Computed values

cubic LiPt₇ (space group Fm3̄m, #225) was studied in DFT (PBEsol), where its electronic density of states near the Fermi level (within about 0.2 eV) equals 1.059 states/eV per atom.
Co2NiAl (space group Fm-3m) (at 6 GPa) was studied in DFT (PBEsol), where its electronic density of states near the Fermi level (within about 0.2 eV) equals 0.892 states/eV per atom, its average electron speed at the Fermi level equals 2.114 10⁵ m/s, its DOS spin polarization near E_F equals -53.54 % and its highest spin magnetic moment among all atomic sites equals 0.926 μB.
tetragonal SiSn (space group I4̄m2, #119) was studied in DFT (r2SCAN), where its electronic density of states near the Fermi level (within about 0.2 eV) equals 0.377 states/eV per atom and its average electron speed at the Fermi level equals 12.87 10⁵ m/s.
tetragonal TiVCN (space group P4/mmm, #123) (uniaxial [001] strain of +1%) was studied in DFT (PBEsol), where its electronic density of states near the Fermi level (within about 0.2 eV) equals 0.534 states/eV per atom, its average electron speed at the Fermi level equals 4.872 10⁵ m/s and its uniaxial tensile stress (negative in compression) equals 6.533 GPa.